DFT results

r2SCAN+rVV10 predicts that WSb4 in C2/c (remark: doubtful: it includes the strain energy of another functional's geometry) has a formation energy of 0.32 eV/atom.

hybrid DFT (HSE06) predicts that WFe2AuN in P4/mmm (remark: not the ground state; doubtful: it includes the strain energy of another functional's geometry) has a formation energy of 0.04 eV/atom.

SCAN+rVV10 gives ScSbSeTe2 in R3m a formation energy of -0.85 eV/atom.

hybrid DFT (HSE06) gives Co3RuNi4Si4 in Cm (remark: doubtful: it includes the strain energy of another functional's geometry) a formation energy of -0.53 eV/atom.